Calculations on the Σ51 (551)[1-10] symmetric tilt grain boundary in diamond-cubic C with DFT-r2SCAN (remark: from thin grains and few k-points, so it can be tenths of an eV off) yield an E_HO − E_VBM(bulk) of -0.03 eV and a lowest empty level relative to the bulk CBM of -0.70 eV.

Calculations on the reaction Al* + 3 F* + 2 HBr(g) → Al vacancy + AlFBr2(g) + 2 HF(g) at a top Al atom (originally bonded to 5 F) on amorphous AlF3 (1.39 nm² cell) with HSE06-D3(BJ)//r²SCAN+rVV10 (remark: r2SCAN+rVV10 missed its lab check on which materials etch; one site of one small amorphous model) yield a ΔE_rxn per atom removed (overall reaction) of 4.20 eV.

With RPBE on rescaled r²SCAN geometries, we obtain for the Mo_Al-O_i pair in CuAl2 (I4/mcm, #140) (theta-phase crystal structure, 96 atomic sites per supercell) (remark: not checked against measurements; the interaction reaches far, so further shells and periodic images may matter; only an order of magnitude, with no vibrational entropy) a log₁₀ K_eq for the pairing reaction X + Y ⇌ XY at 100 °C (dilute limit, concentrations normalized per host atom) of 3.7 and a log₁₀ K_eq for the pairing reaction X + Y ⇌ XY at 400 °C (dilute limit, concentrations normalized per host atom) of 2.4.

Calculations on the loss of one H atom from adsorbed CHNH2 to the Cu(111) surface, leaving CNH2* and H* with RPBE//rev-vdW-DF2 yield an energy barrier for the surface reaction from the adsorbed initial state of 0.90 eV.

With r²SCAN with HSE06 band edges, we obtain for a substitutional P impurity at the O site in polar orthorhombic ZrO2 (4a position, first shell 3 Zr + 1 O at mean distance 2.23 Å, under the most favourable growth conditions, chemical potentials vs the elements: P -0.14 eV, O -4.1 eV) (remark: not checked against measurements) an E_form at the VBM (q = +4) of -6.55 eV, an E_form at the VBM (q = +3) of -4.65 eV, an E_form at the VBM (q = +2) of -1.40 eV, an E_form at the VBM (q = +1) of 1.01 eV, an E_form at the VBM (q = 0) of 4.33 eV and an E_form at the VBM (q = -1) of 7.42 eV.

With RPBE//rev-vdW-DF2, we obtain for splitting of CH3OH* into co-products CH3* and OH* on the (111) face of molybdenum an energy barrier for the surface reaction from the adsorbed initial state of 1.27 eV and a transition-state energy referenced to the vapor-phase reactant of 0.88 eV.

With PBEsol on HSE06 geometries, we obtain for a substitutional C impurity at the O site in monoclinic Ga2O3 (charge +1, spin 1/2, on the O site with 3 Ga at a mean 1.87 Å, about Cs symmetry, nucleus: Ga with 5 O at 1.91 to 2.10 Å and 1 C at 2.27 Å, 2.27 Å from the atom with the most spin) (remark: this charge is never the stable one; the isotropic part lacks core polarization) a ⁶⁹Ga isotropic hyperfine coupling of 264 MHz and a Ga-69 dipolar hyperfine constant A_dip (A∥ = A_iso + 2A_dip) of 27.0 MHz.

With TASK on r²SCAN geometries, we obtain for In2O3 (cubic, Ia-3) with a substitutional Ti content of 9.5×10²⁰/cm³ (3.12% of In lattice sites) (charge-neutral periodic doping, site bonded to 6 oxygen atoms, cell fixed to the undoped r2SCAN lattice, dopant site symmetry 2, no spin-orbit interaction) (remark: not checked against measurements; another form is close in energy, and other methods may prefer it) a mean energy of the lowest Ti d level in the conduction band (above the valence band edge) of 4.14 eV, a bottom of the lowest Ti d level in the conduction band (above the valence band edge) of 3.97 eV, a top of the lowest Ti d level in the conduction band (above the valence band edge) of 4.56 eV, a filling of the lowest Ti d level in the conduction band of 0.0 % and a share on Ti of the lowest Ti d level in the conduction band of 77 %.

With PBEsol ΔSCF on r²SCAN geometries, we obtain for a substitutional F impurity at the O site in cubic Sc2O3 (charge -1, atom: O with 4 Sc at 2.02 to 2.10 Å, 4.3 Å from the defect) (remark: such values missed their lab check) an E_B(O 1s) − E_B(O 1s, perfect crystal) of -0.32 eV.

Calculations on NH3(a) + I(a) → NH2(a) + HI(a) on Al3Ta(110) (Al-terminated) with RPBE//rev-vdW-DF2 (remark: not checked against measurements) yield a ΔE_rxn (species adsorbed separately) of 1.18 eV.

Calculations on the etch step *NbBr + *Br → NbBr2(g) (the Nb is an adatom, and takes Br from the terrace) on Nb(110) with a terrace Br density of 0.8 per nm² (periodic surface cell, 1.23 nm² in area) with r²SCAN+rVV10 (remark: not checked against measurements) yield a forward activation energy of 0.41 eV and a reverse activation energy from the adsorbed products of 0.37 eV.

Calculations on Pt(111) with adsorbed F2 and no other surface species or termination layer (coverage 0.94 per nm², reacted: split into 2 × F (on Pt), 1 F-F bond opened) with r²SCAN+rVV10 yield a minimum F-Pt distance between adsorbate F and surface Pt of 1.94 Å.

Calculations on the reaction Al* + 3 F* + 2 THF(g) → Al vacancy + AlF3(THF)2(g) at a top Al atom (originally bonded to 3 O and 3 F) on fluorinated α-phase Al2O3(0001) with 15.3 F per square nanometre (periodic surface cell, 1.37 nm² in area) with HSE06-D3(BJ)//r²SCAN+rVV10 (remark: not checked against measurements) yield a ΔE_rxn per atom removed (overall reaction) of 2.25 eV.

Calculations on Co at the (11-23)[1-100] symmetric tilt grain boundary in hcp Ru (substituting for Ru, 1.21 solute atoms per nm²) with DFT-r2SCAN yield a d_min(Co-Ru) of 2.42 Å, a net atomic charge of the Co solute from Bader analysis of 0.21 e and an expansion normal to the boundary relative to the clean boundary of -0.03 Å.

Calculations on the O PKA in HfO2 (monoclinic baddeleyite, a < b < c, β = 99°, PKA site CN = 4 (Hf), N = 192 atoms, T = 0 K, recoil angle ≈ 3° to [001] and 50° to a bonded neighbor's direction, O atom 2.6 Å ahead at impact parameter 0.2 Å, E_PKA = 20.6 eV, one MD run) with r²SCAN molecular dynamics (remark: may be off, as a trajectory didn't conserve energy well) yield an excess potential energy over the defect-free crystal at t = 314.03 fs of 13.70 eV, an excess potential energy over the defect-free crystal at t = 467.78 fs of 12.19 eV and an excess potential energy over the defect-free crystal at t = 704.02 fs of 8.80 eV.

Calculations on an O atom (bonded to 2 Ga and 1 Zn at 1.77 to 1.88 Å) in amorphous Ga-Zn-O with Ga:Zn = 5:1 (defect-free, melt-quenched sample 2) with HSE06 on r²SCAN geometries (remark: such values missed their lab check; a learned potential made the glass) yield a ¹⁷O NMR quadrupolar coupling parameter C_Q of 5.33 MHz.